DFT results

[r2SCAN+rVV10] MeOH adsorbed on amorphous SiO2 with 2.1 OSiMe3 and 2.1 OH per nm², coverage 0.69 per nm², intact (remark: distant slab atoms move, so it may depend on the cell's size; one small patch, and a learned potential made the glass; the surface is metastable, as it has a lower form): shortest O-H···O hydrogen bond length, from surface H to acceptor O = 1.62 angstrom, largest-magnitude change in O-H bond length on adsorption (signed) = 0.013 angstrom, largest-magnitude change in C-H bond length on adsorption (signed) = 0.009 angstrom, largest-magnitude change in C-O bond length on adsorption (signed) = 0.008 angstrom